First-principles data

Crystal & Space group & System & Functional & Remark & Result & measured \\
\hline
MnPdF$_{6}$ & R-3 & - & r2SCAN & the magnetic order is undecided & magnetic moment 0.1 μB/atom & - \\
Na$_{2}$ZnPtO$_{4}$ & P2/c & start: r²SCAN, carriers: electrons & G₀W₀@r²SCAN, with spin-orbit coupling where it matters, averaged at 300 K, over all directions & - & average electron effective mass (G0W0) 1.358 m_e & - \\
GdPt2In7 & I4/mmm & - & r2SCAN & - & formation enthalpy -0.6 eV/atom & - \\
monoclinic Cu2SiS3 & Cc & temperature: 300 & Boltzmann equation in r²SCAN & - & directionally averaged lattice thermal conductivity κ$_{L}$ at 300 K from the r2SCAN phonon BTE 4.44 W/(m K); κ$_{lat}$ along the lowest-conductivity axis (T = 300 K, r²SCAN) 4.12 W/(m K); ratio of the largest to the smallest principal lattice thermal conductivity at 300 K calculated with r2SCAN 1.23; r2SCAN average phonon linewidth-to-frequency ratio at 300 K 3.8 %; fraction of the phonon thermal conductivity carried by interband tunneling at 300 K (r2SCAN BTE) 3.50 % & thermal conductivity = 1.2 W/(m K) (low-temperature allotrope, polycrystal, 298 K) \\
Pb$_{3}$Tb$_{14}$Se$_{24}$ & C2 & (310)-oriented surface & r²SCAN+rVV10 & - & surface energy 0.7 J/m^2 & - \\
K$_{2}$CuCl$_{5}$ & I4mm & (213)-oriented surface & r²SCAN+rVV10 & may be polar & surface energy 0.2 J/m^2 & - \\
InZr4Se8 & R-3m & - & r²SCAN+rVV10, from the Fermi surface & - & ⟨ω$_{p}$⟩ 1.98 eV & - \\
ScTi$_{4}$N$_{5}$ & Immm & - & r2SCAN & - & shear modulus μ 194 GPa; Young's modulus of elasticity 472 GPa & - \\